Computed values

Compound; Symmetry; Case; Theory; Remark; Activation energy of diffusion with equilibrium vacancies (Mo-rich) [eV]; Activation energy of diffusion with equilibrium vacancies (C-rich) [eV]
MoC; P-6m2; vacancy-mediated migration of Ag, on C's site, paired with a vacancy of C, rich limits set by the pure elements or spontaneous vacancies, ignoring other compounds; optB86b-vdW on r²SCAN geometries; "the same calculation in r2SCAN missed its lab check; an upper bound; diffusion in real samples may be far faster"; 3.74; 4.19